First-principles data

HISS run on monoclinic HfO2, substitutional La on the Hf site (LaHf), net spin 2 μB at charge +1 and 1 μB at charge 0 (remark: the same atoms are lower as another defect; such values missed their lab check) finished: vertical emission energy if radiative (electron capture at charge +1) = 4.37 eV
hybrid DFT (HSE06) run on monoclinic ZrO2, substitutional S on the O site (SO), on the O site with 3 Zr neighbours at a mean 2.09 Å, net spin 1 μB at charge +5 and 0 μB at charge +4, in a metastable form at charge +4 (remark: it has rearranged away from the named sites; one charge is never the lowest (negative U); an unsure charge correction; such energies were too low in their lab check) finished: vertical emission energy if radiative (electron capture at charge +5) = 3.53 eV
HISS run on Si, Zn–C complex (ZnSi–CSi), net spin 1 μB at charge -1 and 0 μB at charge -2 (remark: such values missed their lab check) finished: vertical emission energy if radiative (electron capture at charge -1) = 0.33 eV, vertical photoionization energy (electron release from charge -2) = 0.76 eV, vertical emission energy if radiative (hole capture at charge -2) = 0.67 eV, vertical photoionization energy (hole release from charge -1) = 1.10 eV
HISS run on MgO, substitutional P on the O site (PO), net spin 2 μB at charge +1 and 1 μB at charge 0 (remark: such values missed their lab check) finished: vertical emission energy if radiative (electron capture at charge +1) = 3.94 eV, vertical photoionization energy (electron release from charge 0) = 6.23 eV, vertical emission energy if radiative (hole capture at charge 0) = 1.58 eV, vertical photoionization energy (hole release from charge +1) = 3.87 eV
DD-r2SCAN run on sapphire (Al2O3), Au interstitial (Au(i)), net spin 0 μB at charge +3 and 1 μB at charge +2, in a metastable form at charge +2 (remark: the same atoms are lower as another defect; such values missed their lab check) finished: vertical emission energy if radiative (electron capture at charge +3) = 4.39 eV, vertical photoionization energy (electron release from charge +2) = 8.44 eV, vertical emission energy if radiative (hole capture at charge +2) = 1.71 eV, vertical photoionization energy (hole release from charge +3) = 5.76 eV
DFT (r2SCAN) run on zinc-blende SiGe, vacancy–Sb complex (VGe–SbSi), an ordered alloy, net spin 0 μB at charge -1 and 1 μB at charge -2 (remark: it has rearranged away from the named sites; the same atoms are lower as another defect; such energies were too low in their lab check) finished: vertical emission energy if radiative (electron capture at charge -1) = 0.12 eV, vertical photoionization energy (hole release from charge -1) = 0.66 eV
hybrid DFT (HSE06) run on 4H-SiC, substitutional Co on the Si site (CoSi), on the hexagonal site of Si, net spin 1 μB at charge 0 and 2 μB at charge -1, in a metastable form at charge -1 (remark: such energies were too low in their lab check) finished: vertical emission energy if radiative (electron capture at charge 0) = 1.50 eV, vertical photoionization energy (electron release from charge -1) = 2.18 eV, vertical emission energy if radiative (hole capture at charge -1) = 0.96 eV, vertical photoionization energy (hole release from charge 0) = 1.64 eV
DFT (r2SCAN) run on β-Si3N4 (space group P63/m, no. 176), substitutional C on the N site (CN), on the N site with 3 Si neighbours at a mean 1.73 Å, net spin 0 μB at charge +1 and 1 μB at charge 0 (remark: a lower electronic state was found; such energies were too low in their lab check) finished: vertical emission energy if radiative (electron capture at charge +1) = 1.31 eV, vertical photoionization energy (hole release from charge +1) = 3.67 eV
hybrid DFT (HSE06) run on hexagonal La2O3 (space group P-3m1, no. 164), O-site vacancy (VO), on the O site with 4 La neighbours at a mean 2.39 Å, net spin 1 μB at charge -1 and 2 μB at charge -2, in a metastable form at charge -1 (remark: one charge is never the lowest (negative U); the spin is unsure; the host also self-traps holes; such energies were too low in their lab check) finished: vertical emission energy if radiative (hole capture at charge -2) = 4.03 eV
hybrid DFT (HSE06) run on quartz (SiO2) (space group P3221, no. 154), substitutional Be on the Si site (BeSi), net spin 1 μB at charge +1 and 0 μB at charge 0 (remark: the same atoms are lower as another defect; the spin is unsure; such energies were too low in their lab check) finished: vertical emission energy if radiative (electron capture at charge +1) = 5.75 eV, vertical photoionization energy (hole release from charge +1) = 2.07 eV
DFT (r2SCAN) run on wurtzite AlN (space group P63mc), B on Al's site, net spin 1 μB at charge +1 and 0 μB at charge 0 (remark: such energies were too low in their lab check) finished: vertical emission energy if radiative (electron capture at charge +1) = 3.47 eV, vertical photoionization energy (hole release from charge +1) = 1.44 eV
HISS run on Ge, Si–N complex (SiGe–NGe), net spin 1 μB at charge 0 and 0 μB at charge -1 (remark: such values missed their lab check) finished: vertical emission energy if radiative (electron capture at charge 0) = 0.20 eV, vertical photoionization energy (electron release from charge -1) = 0.91 eV, vertical emission energy if radiative (hole capture at charge -1) = 0.15 eV, vertical photoionization energy (hole release from charge 0) = 0.86 eV
HISS run on GaN, substitutional Co on the Ga site (CoGa), net spin 4 μB at charge 0 and 3 μB at charge -1 (remark: such values missed their lab check) finished: vertical emission energy if radiative (electron capture at charge 0) = 1.98 eV, vertical photoionization energy (electron release from charge -1) = 3.13 eV, vertical emission energy if radiative (hole capture at charge -1) = 0.93 eV, vertical photoionization energy (hole release from charge 0) = 2.08 eV
DD-r2SCAN run on GaP, substitutional Ru on the Ga site (RuGa), net spin 1 μB at charge 0 and 2 μB at charge -1 (remark: the spin is unsure; such values missed their lab check) finished: vertical emission energy if radiative (electron capture at charge 0) = 0.76 eV, vertical photoionization energy (electron release from charge -1) = 1.13 eV, vertical emission energy if radiative (hole capture at charge -1) = 1.22 eV, vertical photoionization energy (hole release from charge 0) = 1.59 eV
DFT (r2SCAN) run on InP, substitutional Au on the In site (AuIn), net spin 3 μB at charge +1 and 2 μB at charge 0 (remark: the spin is unsure; a lower electronic state was found; one charge would lose its carrier to a band; such energies were too low in their lab check) finished: vertical emission energy if radiative (electron capture at charge +1) = 0.93 eV, vertical photoionization energy (hole release from charge +1) = 0.10 eV
DFT (r2SCAN) run on sinoite (Si2N2O), Si-site vacancy (VSi), net spin 1 μB at charge +1 and 0 μB at charge 0 (remark: such energies were too low in their lab check) finished: vertical emission energy if radiative (electron capture at charge +1) = 3.95 eV, vertical photoionization energy (hole release from charge +1) = 1.68 eV